lanthanum niobium oxide (LaNbO3) (space group Pca21, No. 29)
functional: r²SCAN
cell volume per atom: 14.2 Å^3/atom

CuScO (space group P-1)
functional: r²SCAN
cell volume per atom: 13.1 Å^3/atom